First-principles data

CrN (space group I4/mmm), +2.4% biaxial strain in the (001) plane
functional: DFT (r2SCAN)
remark: doubtful
density of electronic states g(E) within roughly 0.4 eV on either side of the Fermi level: 0.133 states/eV per atom

rutile VO$_2$, no spin
functional: rSCAN
density of electronic states g(E) within roughly 0.4 eV on either side of the Fermi level: 0.785 states/eV per atom

HfSn3Se8 (space group I-42m)
functional: DFT-PBEsol
density of electronic states g(E) within roughly 0.4 eV on either side of the Fermi level: 0.292 states/eV per atom

Fe$_5$Si$_3$ (space group P6$_3$/mcm), +2% biaxial strain in the (0001) plane, other dimensions held
functional: RPBE
density of electronic states g(E) within roughly 0.4 eV on either side of the Fermi level: 0.848 states/eV per atom
spin polarisation near the Fermi level: -57.69 %
largest local spin magnetic moment μ$_{spin}$: 1.977 μB
experiment: unstrained Fe5Si3 (D8_8 (Mn5Si3 type), P63/mcm): ordered moment = 1.55 μB (for Fe, 0 K, 6g site)

TiNbCuRuAl$_4$ (space group P$\bar{4}$m2)
functional: DFT-PBE
density of electronic states g(E) within roughly 0.4 eV on either side of the Fermi level: 0.649 states/eV per atom

V$_3$S$_4$ (space group C2/m), no spin
functional: r2SCAN+rVV10
density of electronic states g(E) within roughly 0.4 eV on either side of the Fermi level: 0.783 states/eV per atom

Fe$_2$PtPd (space group P4/mmm)
functional: DFT-PBE
density of electronic states g(E) within roughly 0.4 eV on either side of the Fermi level: 0.767 states/eV per atom
spin polarisation near the Fermi level: -52.09 %
largest local spin magnetic moment μ$_{spin}$: 2.969 μB
ΔE relative to the Pmmm configuration: -1.372 meV atom⁻¹

RuCoNiAl$_6$ (space group P3m1)
functional: SCAN
density of electronic states g(E) within roughly 0.4 eV on either side of the Fermi level: 0.488 states/eV per atom

RuCo$_2$NiSi$_8$ (space group P4/mmm)
functional: DFT (LDA)
density of electronic states g(E) within roughly 0.4 eV on either side of the Fermi level: 0.360 states/eV per atom

TiCo$_6$Ge$_3$Si$_3$ (space group P3m1)
functional: RPBE
density of electronic states g(E) within roughly 0.4 eV on either side of the Fermi level: 0.745 states/eV per atom
spin polarisation near the Fermi level: -1.12 %
largest local spin magnetic moment μ$_{spin}$: 0.271 μB

Ag$_{10}$Cu$_2$Sn$_3$Sb (space group Pm), +1.6% uniaxial strain along [010]
functional: LAK
density of electronic states g(E) within roughly 0.4 eV on either side of the Fermi level: 0.248 states/eV per atom

Mo$_4$AlC$_3$ (space group P6$_3$/mmc), +3% uniaxial strain along [11-20]
functional: DFT-PBEsol
density of electronic states g(E) within roughly 0.4 eV on either side of the Fermi level: 0.629 states/eV per atom
strain energy per atom: 7.546 meV atom⁻¹
uniaxial normal stress (compression negative): 6.707 GPa